Simulation summary

When the hafnium–boron complex (Hf_Si–B_Si) in alpha-quartz silicon dioxide (space group P3_221, no. 154) (charge 0, spin 1/2, about C1 symmetry, nucleus: O with 1 B at 1.48 Å and 1 Hf at 2.03 Å, with the most spin) is calculated with HSE06, the net p spin on the atom (in its PAW sphere) is 0.471 electrons.
When an O vacancy–H complex near the amorphous Al2O3/bixbyite In2O3(001) interface (d_int = 5.2 Å (in a-Al2O3, from interface #1)) is calculated with HISS (remark: one site in one model; the defect moves or rebonds away from this site; a lower structure may be missing; the passivant doesn't stay bonded at the defect; includes a wider rearrangement of the stack; its depth differs with its charge; not checked against measurements), the binding energy (positive if bound) relative to a free H atom (charge +2 before and after) is -0.40 eV.
When C_3≡C• near the diamond(111) interface with SiO2 (0.9 Å into the diamond from interface 1) is calculated with HSE06 (remark: one site in one model), the net spin moment (charge state 0) is 1 μB, the length of the C atom's shortest bond, to C (charge state 0) is 1.492 Å, the intrinsic atomic orbital (IAO) charge of the C atom (charge state 0) is 0.00 e and the largest Hirshfeld spin of one atom, on C (charge state 0) is 0.61 μB.
When a Zn atom (neighbours O at 1.95, 1.96 and 1.97 Å; H at 1.70 Å; nearest metal Ga at 2.96 Å; 1.7 Å from the defect) at interstitial H (charge -1; as H on metal; nearest metals Zn at 1.7 Å, Ga at 1.7 Å, Ga at 2.6 Å, Ga at 2.6 Å and Ga at 3.3 Å) in amorphous gallium-zinc oxide (5:1 Ga:Zn) is calculated with r2SCAN ΔSCF (remark: not checked against measurements; a learned potential made the glass; usually not the lowest form at this charge; without the cell's charged background, about 0.2 eV higher per unit of positive charge), the core-level Zn 2p binding-energy shift (relative to its element's mean in the defect-free film) is 0.09 eV.
When a Zn atom (neighbours O at 1.91, 2.00, 2.07 and 2.41 Å; H at 1.65 Å; nearest metal Zn at 2.86 Å; 1.65 Å from the defect) at an O vacancy with one H 3.7 Å away (charge -1; as H on metal; the missing O was bonded to 4 Zn; the metals nearest to the vacant site are Zn at 1.3 Å, Zn at 1.7 Å, Zn at 1.7 Å, Zn at 2.8 Å and In at 3.3 Å) in amorphous In-Zn oxide (In:Zn = 1:3) is calculated with HSE06 ΔSCF on r2SCAN geometries (remark: not checked against measurements; a learned potential made the glass; it may ionize in a larger cell; metals trap two of the electrons, and in HSE06 such forms are almost never as stable as charge +1; includes a lasting rearrangement of the glass; without the cell's charged background, about 0.2 eV higher per unit of positive charge), the core-level Zn 2p binding-energy shift (relative to its element's mean in the defect-free film) is -0.30 eV.
We ran r2SCAN on an O atom (bonded to 1 In and 2 Zn; 3.82 Å from the defect) at an O vacancy (charge 0; the missing O was bonded to 4 Zn; nearest metals Zn at 1.6 Å, Zn at 1.8 Å, Zn at 1.8 Å, Zn at 2.9 Å and Zn at 3.1 Å) in In-Ga-Zn oxide (amorphous, 1:3:6 metal atomic ratio) (remark: not checked against measurements; a learned potential made the glass; with the core hole its sign may differ) and found that its initial-state O 1s binding-energy shift (relative to its element's mean in the defect-free film) is -0.39 eV and its initial-state O 1s binding-energy shift (relative to the same atom without the defect) is -0.02 eV.
When Ti at the Σ5 (210)[001] symmetric tilt grain boundary in fcc Al (1.12 solute atoms per nm²) is calculated with PBEsol (remark: the same calculation in r2SCAN missed its lab check), the segregation energy from its most stable site in bulk Al (negative if bound) (most stable site) is -0.13 eV.
We ran r2SCAN on r2SCAN+rVV10 geometries on a free-standing (001) film of 6 cation layers cut from polar orthorhombic (Pca21) Hf0.5Zr0.5O2 (polar axis c, Hf and Zr in alternate planes, 1×2 cell, with 2 × (OH⁻ added on the positive face and H⁺ added on the negative face), doped with 2 In for Hf and 1 O vacancy per 53 Å² cell, dopants in the middle layers) (remark: not checked against measurements; includes a rearrangement of a face) and found that its solution energy (taking up bixbyite In2O3 and giving off monoclinic HfO2) is 0.203 eV per In.
We ran r2SCAN+rVV10 on the reaction Al-O + H2 → Al-H + H-O of one molecule with one Al-O bond in Zr2Al2O7 in the amorphous state (local environment of one typical 1.83 Å bond: 5 O around the attacked Al, 2 Al and 1 Zr around the leaving O, whose remaining bonds make 105° and 152° with that bond) (remark: barely checked against measurements; a learned potential made the glass; other bonds change too; probably about 0.2 eV too low, to judge by coupled cluster on molecules; the search is unsure in glasses with a metal) and found that its transition-state energy (relative to the free gas and the empty glass) is 2.06 eV and its activation barrier (from the molecule's lowest state beside the bond) is 1.47 eV.
When silver at the coincidence-lattice interface of molybdenum (110) with the nitrogen-terminated (0001) face of WC-type TaN (area per solute 1.05 nm², supercell with 15:14 surface cells, rotation angle 0.4°, in-plane strains in TaN of 1.4% and -0.7%) is calculated with RPBE (remark: the same calculation in r2SCAN missed its lab check; an idealized interface, with no sites tried inside the TaN; the fracture surfaces are metastable), the Rice-Wang change in the work of separation per solute atom (negative if embrittling) (solute on the Mo fracture surface) is -1.90 eV.
When an O atom (bonded to 3 In; to 4 In without the defect; 1.91 Å from the defect) at interstitial H (charge -1; as a hydroxyl; nearest metals In at 2.4 Å, Ga at 2.5 Å, In at 2.8 Å, In at 2.8 Å and In at 3.2 Å) in amorphous In-Ga-Zn oxide (In:Ga:Zn = 2:1:1) is calculated with r2SCAN (remark: not checked against measurements; a learned potential made the glass; it may ionize in a larger cell; metals trap two of the electrons, and in HSE06 such forms are almost never as stable as charge +1; includes a lasting rearrangement of the glass; without the cell's charged background, about 0.2 eV higher per unit of positive charge; with the core hole its sign may differ), the initial-state O 1s binding-energy shift (relative to its element's mean in the defect-free film) is -0.49 eV and the initial-state O 1s binding-energy shift (relative to the same atom without the defect) is -0.34 eV.
When [WO(C6H4O2)(OH)(H2O)2](aq) (distorted octahedral, doublet, ligand bound by 2 phenolic O; ligand, in any protonation state: catecholate) is calculated with ωB97M-V/SMD//B3LYP-D4 with no outer waters, the HOMO energy is -7.932 eV, the LUMO energy (may be a diffuse state) is 0.423 eV, the continuum solvation energy is -167.8 kJ/mol and the dipole moment is 13.00 D.
When a manganese substitutional on boron in zinc-blende boron phosphide (space group F-43m, no. 216) is calculated with r2SCAN with HSE06 band edges (remark: less sure for a partly filled d or f shell; this method missed its lab check), the transition level above valence band (+1/0) is 0.33 eV and the transition level below conduction band (+1/0) is 1.63 eV.
When vacancy-assisted palladium migration in rhodium silicide (space group Pnma, no. 62) (substitutional on the Si site, paired with a Si vacancy, b < a < c setting) is calculated with PBEsol on r2SCAN geometries (remark: not checked against measurements), the solute-vacancy binding energy (positive if they attract) is 0.33 eV.
We ran optB88-vdW//rev-vdW-DF2 on the reaction BH3* + Cl* → BH2* + HCl* on Mo(321) precovered with 7.2 Cl per nm² (1.11 nm² cell) (remark: not checked against measurements; the layer rearranges into a higher form than its reference, and a lower one may exist) and found that its reaction energy (each species adsorbed separately) is 1.47 eV.
When the oxygen–beryllium complex (O_C–Be_C) in carbon (space group Fd-3m, no. 227) (total spin moment of 1 μB in the -1 charge state and 0 μB in the -2 charge state) is calculated with HSE06 (remark: other motions may carry the capture; such barriers missed their lab check, and real ones can be far lower), the Marcus capture barrier (electron capture at charge -1) is 0.27 eV.
We ran r2SCAN+rVV10 on rescaled r2SCAN geometries on interstitial F in IrSi (space group Pnma) (most stable site, F taken from F2 gas) (remark: not checked against measurements) and found that its solution energy (without zero-point energy) is 0.46 eV and its solution energy (with zero-point energy from r2SCAN) is 0.49 eV.
We ran LAK on r2SCAN geometries on an O atom (bonded to 3 In; to 4 In without the defect; 3.70 Å from the defect) at interstitial H (charge -1; as a hydroxyl; nearest metals In at 2.5 Å, In at 2.6 Å, In at 2.7 Å, In at 2.9 Å and In at 3.0 Å) in amorphous In2O3 (remark: such values missed their lab check; a learned potential made the glass; it may ionize in a larger cell; metals trap two of the electrons, and in HSE06 such forms are almost never as stable as charge +1; the sign means little, as η is near 1) and found that its quadrupole coupling C_Q of ¹⁷O is 3.08 MHz.
When an O atom (in CH3O2; bonded to C, and to Si of the surface) of reacted HCOOH (turned into CH3O2 (with H from the slab, on Si)) on H-terminated Si(110) (one H per top-layer Si atom) (at a coverage of 0.80/nm²) is calculated with r2SCAN on r2SCAN+rVV10 geometries (remark: other products may be lower), the Bader charge of O (ground state) is -1.39 e, the Bader charge of O (with the core hole, counting its charge) is -0.82 e and the adsorbate's gain of Bader electrons with the core hole (which overstates the charge transfer) is 0.22.
We ran B3LYP-D4/C-PCM on the second transition state in the aqueous cleavage of the Ge-Ge bond of Ge(GeH3)3-GeH3 (a cluster model of germanium) by F⁻ with NH4⁺ (3 further explicit waters, etchant at 1 mol/L, its parts already together, direct path with no adduct; at this point: H transfer) and found that its Ge-Ge distance (bond to the leaving group) is 3.878 Å and its magnitude of the imaginary frequency is 1458 cm-1.
When gallia (space group R-3c, no. 167) (corundum prototype, shear system (0001)[-1100], all other strains free to relax) is calculated with HSE06 on r2SCAN geometries (remark: the same calculation in r2SCAN missed its lab check; in r2SCAN an instability sets in before the peak), the ideal shear strength (estimated at r2SCAN's peak strain) is 12.5 GPa.
We ran rev-vdW-DF2 on a parallel bilayer of WSi2N4 sliding from AbBcBbA BcCaCcB to AbBcBbA CaAbAaC stacking (with +4% biaxial strain applied, stacking notation starts at the bottom, capitals mark anions) (remark: the same calculation in r2SCAN+rVV10 missed its lab check) and found that its width of a shear domain wall (Frenkel-Kontorova model) is 6.29 nm.
When SiH3CH3* → CH3* + SiH3* on Si-terminated NbSi2(10-12) with 13.7 preadsorbed Si atoms/nm² (cell cross-section 1.53 nm^2) is calculated with harmonic transition-state theory on r2SCAN+rVV10//rev-vdW-DF2 (remark: the same calculation in rev-vdW-DF2 missed its lab check on clean surfaces' barriers; the layer has a lower arrangement that the search missed), the log10 of the forward rate constant in s⁻¹ (200 °C) is -5.2, the log10 of the forward rate constant in s⁻¹ (300 °C) is -2.4, the log10 of the forward rate constant in s⁻¹ (400 °C) is -0.4 and the log10 of the reaction probability per collision from the gas (300 °C) is -14.2.
When the reaction O-Zr(C5H5)(NMe2)2* + H2O → O-Zr(C5H5)(NMe2)(OH)* + HNMe2 (co-reactant's ligand exchange; following O-H* + ZrCp(NMe2)3 → O-Zr(C5H5)(NMe2)2* + HNMe2; the grafted Zr is bonded to one O and one OH of the surface) on a-HfO2 at a surface coverage of 6.7 OH/nm² (slab area 1.19 nm² per cell) is calculated with RPBE//r2SCAN+rVV10 (remark: not checked against measurements; one patch of a glass that a learned potential made), the adsorption energy before reaction (negative if bound) is -0.20 eV, the reaction energy (from the separated reactants to the separated products) is -0.80 eV, the reaction energy (from the separated reactants to the separated products, at the best site found) is -1.57 eV, the reaction energy (from the separated reactants to the adsorbed products, before desorption) is 0.19 eV and the desorption energy of the gaseous product is -0.99 eV.